How well do first-principles methods describe dhcp Pr (P63/mmc)?

Bulk modulus: experiment: 30.6 GPa (measurement temperature between 1 and 300 K) | calculated: r2SCAN 31.5 GPa
Density: experiment: 6.77 g/cm³ (α, hexagonal, 293 K); 6.773 g/cm³ (α, hexagonal, 293 K) | calculated: r2SCAN 6.38 g/cm³
C11: experiment: 49.4 GPa (hexagonal, single crystal, 298 K); 49.35 GPa (α, double close-packed hexagonal, 300 K) | calculated: r2SCAN 54.3 GPa